First-principles data

reaction Ru(EtCp)* + H* → Ru* + EtCpH* on Ru(0001), EtCpH: 1-ethylcyclopentadiene / harmonic transition-state theory on r2SCAN+rVV10//rev-vdW-DF2 (remark: the same calculation in rev-vdW-DF2 missed its lab check on barriers; the saddle has no imaginary mode on a rigid slab; the saddle is only one stage's, and another may be higher; DFT didn't follow the whole path) / log10 of the forward rate constant in s⁻¹ at 200 °C, per site at unit coverages -7.0 / log10 of the forward rate constant in s⁻¹ at 300 °C, per site at unit coverages -3.8 / log10 of the forward rate constant in s⁻¹ at 400 °C, per site at unit coverages -1.6 / log₁₀(k_−1/s⁻¹), reverse step, per site with θ = 1 for each reacting adsorbate, T = 300 °C 4.4
OSiO* dissociation to SiO* + O* at the (110) surface of molybdenum / harmonic transition-state theory on rev-vdW-DF2 (remark: this method missed its lab check on barriers) / log10 k<sub>fwd</sub> (s⁻¹) at 200 °C 10.9 / log10 k<sub>fwd</sub> (s⁻¹) at 300 °C 11.3 / log10 k<sub>fwd</sub> (s⁻¹) at 400 °C 11.5 / log₁₀(k_−1/s⁻¹), reverse step, per site with θ = 1 for each reacting adsorbate, T = 300 °C 6.3